Formula	Case	Functional	Remark	log₁₀(k_−1/s⁻¹), reverse step, per site with θ = 1 for each reacting adsorbate, T = 300 °C
the reaction Rh(acac)(CO)2* + O* → Rh(CO)2* + CH3C(O)2CHC(CH3)O* on Rh(111)	acac: acetylacetonate	harmonic transition-state theory on optB88-vdW//rev-vdW-DF2	the same calculation in rev-vdW-DF2 missed its lab check on barriers; a ligand is bound by another atom than usual; the saddle is only one stage's, and another may be higher; DFT didn't follow the whole path	9.8